Q: What does r2SCAN+U shifted to the HSE06 gap give for NiTiO₃ (No. 1)?
A: The index of refraction at 589 nm along a principal axis tilted 38° from b is 2.28, the n (λ = 589 nm, E at 38° to c) is 2.38 and the refractive index at 589 nm in a direction 36° from the a axis is 2.38.

Task: estimate the r2SCAN+rVV10 shifted to the HSE06 gap result for Au₂Cl₃ (No. 43).
Answer: n (E ∥ a, λ = 589 nm) 3.07, refractive index along the b axis at 589 nm 2.03 and index of refraction for c-polarized light (589 nm) 2.80

Task: estimate the r2SCAN+rVV10 shifted to the HSE06 gap result for AsS5F (P1).
Answer: RI at 589 nm (close to the ab-plane normal) 2.26, index of refraction at 589 nm along a principal axis tilted 47° from b 2.58 and refractive index at 589 nm in a direction 36° from the a axis 2.75

Q: What does r2SCAN shifted to the HSE06 gap give for Dy₃WO₆(BO₃) (No. 173)?
A: The index of refraction at 589 nm for light polarized perpendicular to the c-axis is 2.04 and the index of refraction for c-polarized light (589 nm) is 2.08.

Task: estimate the r2SCAN+rVV10 shifted to the HSE06 gap result for CsAuSe3 (C2/c).
Answer: n (λ = 589 nm, E at 25° to c) 2.84, refractive index along the b axis at 589 nm 3.12 and refractive index at 589 nm in a direction 47° from the a axis 3.52

Q: What does r2SCAN+rVV10 shifted to the HSE06 gap give for K₃Nd₃PaS₈ (No. 166)?
A: The index of refraction at 589 nm for light polarized perpendicular to the c-axis is 2.12 and the index of refraction for c-polarized light (589 nm) is 2.03.

Q: What does r2SCAN+rVV10 shifted to the HSE06 gap give for C13H16F3NO (P-1)?
A: The refractive index at 589 nm in a direction 45° from the a axis is 1.52, the refractive index n for 589 nm light polarised in a different direction, also at 45° to [100] is 1.69 and the n (λ = 589 nm, E at 34° to c) is 1.74.

Task: estimate the r2SCAN+rVV10 shifted to the HSE06 gap result for InAlTe3 (P21/c).
Answer: refractive index along the b axis at 589 nm 3.36, n (λ = 589 nm, E at 11° to c) 3.50 and refractive index at 589 nm in a direction 23° from the a axis 3.88

Task: estimate the r2SCAN+rVV10 shifted to the HSE06 gap result for Bi₄HgSeS₆ (No. 12).
Answer: n (λ = 589 nm, E at 32° to c) 3.92, refractive index at 589 nm in a direction 15° from the a axis 4.43 and refractive index along the b axis at 589 nm 4.99

Task: estimate the r2SCAN shifted to the HSE06 gap result for Bi₇Ta₃O₁₈ (No. 12).
Answer: refractive index at 589 nm in a direction 27° from the a axis 2.37, refractive index along the b axis at 589 nm 2.42 and n (λ = 589 nm, E at 31° to c) 2.43

Task: estimate the r2SCAN+rVV10 shifted to the HSE06 gap result for C15H15N3O5S (P-1).
Answer: refractive index at 589 nm in a direction 53° from the a axis 1.66, index of refraction at 589 nm along a principal axis tilted 28° from b 1.76 and n (λ = 589 nm, E at 34° to c) 1.97

Q: What does r2SCAN+rVV10 shifted to the HSE06 gap give for SnS₂ (No. 194)?
A: The index of refraction at 589 nm for light polarized perpendicular to the c-axis is 2.66 and the index of refraction for c-polarized light (589 nm) is 2.40.
When SnS2 (P-3m1) is measured, the refractive index is 2.85 (in the basal plane) and the refractive index is 2.16 (along c).

Q: What does r2SCAN+rVV10 shifted to the HSE06 gap give for CsRbAgCl₃ (No. 11)?
A: The refractive index at 589 nm in a direction 32° from the a axis is 1.63, the n (λ = 589 nm, E at 21° to c) is 1.64 and the refractive index along the b axis at 589 nm is 1.65.

Task: estimate the r2SCAN shifted to the HSE06 gap result for RbAg(SO4)2 (P-1).
Answer: index of refraction at 589 nm along a principal axis tilted 45° from b 1.62, refractive index at 589 nm in a direction 31° from the a axis 2.93 and n (λ = 589 nm, E at 30° to c) 3.32

Q: What does r2SCAN+U shifted to the HSE06 gap give for Rb₂MnV₂O₇ (No. 136)?
A: The index of refraction at 589 nm for light polarized perpendicular to the c-axis is 1.86 and the index of refraction for c-polarized light (589 nm) is 1.84.

Task: estimate the r2SCAN+U+rVV10 shifted to the HSE06 gap result for K₃CoCl₅ (No. 140).
Answer: index of refraction at 589 nm for light polarized perpendicular to the c-axis 1.65 and index of refraction for c-polarized light (589 nm) 1.66